{"formula": "HF-modified Si(100) (6.8 HF nm⁻² added to the bare p(2×2) buckled-dimer surface)", "case": "recoil ejection of H from the surface, kick along the outward normal to the H atom, which has 1 H-Si bond to the surface and lies 1.88 Å below the highest atom, 1.18 nm² cell at 0 K, one trajectory after a recoil of 3.729 eV", "xc": "r²SCAN molecular dynamics", "upward displacement of the H atom at 42.91 fs [angstrom]": 3.50, "upward displacement of the H atom at 53.41 fs [angstrom]": 4.05, "upward displacement of the H atom at 62.41 fs [angstrom]": 4.52}